First-principles data

simple cubic Sn by r2SCAN => formation energy from the elements 0.1 eV atom⁻¹; vs observed: Sn (grey, Fd-3m): formation enthalpy -2.09 kJ/mol (298 K, relative to white Sn)
LuMgRhSn [F4̄3m] by PBE => atomic volume 20 Å³ per atom
NaCl-type CdS by r2SCAN+rVV10 => net magnetization 0.0 μ_B/atom
TlAl₂TeBr₅ [Pm] by a learned potential, on a structure that the potential relaxed and DFT didn't => MLIP-relaxed volume (no DFT relaxation) 33.86 Å³ per atom, MLIP formation energy (MLIP-relaxed structure, no DFT relaxation) -1.095 eV atom⁻¹, ML-potential decomposition energy (negative if stable, structure relaxed by the potential and not by DFT) 32 meV per atom
K₃Ag₄O₈ [Cmmm] by r2SCAN => formation energy from the elements -0.6 eV atom⁻¹
Ni₂MnSe₃ [P6₃/mmc] by r2SCAN linear response, Monte Carlo => T_N (linear response) 586 K
GdIr₂Be₂ [I4/mmm] by r2SCAN => calculated energy band gap 0.0 eV
SrBe3O4 [P-62c] by PBEsol => calculated minimum direct band gap 4.05 eV
Sc₂BeC₂ [I4/mmm] by PBE => net magnetization 0.0 μ_B/atom
P₂S₁₈ [P1̄] by r2SCAN+D4 => atomic volume 26 Å³ per atom
YBeC [P6₃/mmc] by r2SCAN => bulk modulus B 145 GPa
Ba₂LaCu₃O₆ [P4/mmm] by r2SCAN => calculated energy band gap 0.0 eV
BeCN2 [P21/c] by HSE06 => calculated energy band gap 2.8 eV
K₂PdCl₄ [P4/mmm] by r2SCAN => electronic contribution to the dielectric constant from r2SCAN 2.74
NaTl₂BiF₆ [C2/m] by HSE06 => calculated minimum direct band gap 5.28 eV
(CH₅N)(S₆)₂ [P1] by HSE06 => calculated energy band gap 2.8 eV